DFT results

Compound	Symmetry	System	Functional	Remark	Result
Pd2InF8	C2/m	+1% uniaxial strain along [010]	DFT-PBEsol	-	density of states within about 0.4 eV of the Fermi level 0.271 states/eV per atom; energy relative to the unstrained cell 0.390 meV/atom; uniaxial stress, positive in tension 1.161 GPa
Ag3Cd2	#71	-4.5% uniaxial strain along [001]	DFT-PBEsol	without LO-TO splitting	highest zone-center phonon frequency 155 cm⁻¹